Calculated properties

transition-state theory on optB88-vdW//r2SCAN+rVV10 predicts that the reaction [C2H3O2]* + HfCp2Me2 → Me* + [C2H3O2]Hf(C5H5)2Me (HfCp2Me2 = bis(cyclopentadienyl)dimethylhafnium) at a full inhibitor layer of acetic acid (bound by AcOH + OH* → C2H3O2* + H2O; 3.4 per nm²) on amorphous SiO2 with 4.1 OH per nm² (1.45 nm² cell, gas at 10 Pa) (remark: not checked against measurements; a higher saddle may lie on the way; an unconfirmed saddle; one patch of a glass that a learned potential made; the slab has a lower form; with estimated vibrations) has a Arrhenius activation energy of the reaction from the adsorbed state (250 °C) of 1.14 eV, a log10 of the rate constant of the reaction from the adsorbed state in s⁻¹ (250 °C) of 1.0, a log10 of the reverse rate constant in s⁻¹ (250 °C) of -7.0 and a log10 of the reaction probability per collision (250 °C) of -8.1.